Computed values

A neutral O vacancy (next to 1 Hf and 2 Ti) in Hf2TiVO8 (Pmmm) (36-atom cell, from the pure elements) was studied in r2SCAN (remark: doubtful), where its defect formation energy equals 4.50 eV.
Within PET-OMat-S (machine-learned potential), the Zr₃NbN₃ (001) surface (Cmcm) (9.2-Å-thick slab) is found to have a surface energy of 1.43 J/m2.
Within PBEsol, a neutral Ge vacancy in SrAg₄Ge₂ (P2/m) (supercell of 28 atoms) is found to have a density of states within about 0.4 eV of the Fermi level of 0.355 states/eV per atom.
Within r2SCAN, a neutral Pt vacancy in MgPtCu₄ (F4̄3m) (supercell of 24 atoms) is found to have a mean outward shift of the defect site's first shell of neighbours of 0.016 Å and a largest shift of a host atom of 0.026 Å.
A (001)-oriented film of CdHfF₆ (~8 Å thick, outermost F replaced by H) was studied in HSE06, where its theoretical band gap equals 4.20 eV.
Cs2AgCuBr3Cl3 (Fmm2) was studied in SevenNet-l3i5 (machine-learned potential), where its bulk modulus equals 14 GPa.
Within HSE06, the Ti₃Ta (100) surface (Imm2) (4.2-Å-thick slab) is found to have a theoretical band gap of 0.00 eV. Experiment gives bulk Ti3Ta (phase not stated) a band gap of 0 eV (a metal, no gap).
A neutral N vacancy in Sc₈CN₃S₃ (R3̄m) (30-atom supercell, elemental reference states) was studied in r2SCAN+D3(BJ) (remark: doubtful: it includes the strain energy of another functional's geometry), where its defect formation energy equals 4.85 eV.
The (110) surface of Mg3Au4Zn (P4/mmm) (6.9 Å film) was studied in r2SCAN, where its surface energy equals 0.87 J/m2.
Within r2SCAN, Bi substituting for Sb in Y4SiSb2 (I-42d) (1 in 8) is found to have a substitution energy of 0.62 eV.
Within r2SCAN, the InTeS₂ (112̄0) surface (R3̄m) (13.2-Å-thick slab) is found to have a mean distance to the nearest neighbour of 2.582 Å, a distance between the film's outermost nuclei of 11.65 Å and a shortest distance between two atoms of 2.503 Å.
A Zn atom occupying a Ga lattice site in GaI₂ (gallium diiodide) (C2/m) (on 1 of 8 sublattice sites) was studied in rVV10, where its lattice constant a equals 10.34 Å, its lattice constant b equals 8.623 Å, its lattice constant c equals 5.469 Å, its mean distance from the doped site to its 4 nearest neighbours equals 2.634 Å and its change in volume per atom equals -0.863 %.